DFT results

compound	case	functional	d<sub>min</sub>(N_ads-Ir_surf) [Å]
HfCp(NMe2)3 adsorbed on bare Ir(111)	associative (non-dissociative) adsorption at 0.98 nm⁻²	rev-vdW-DF2	2.20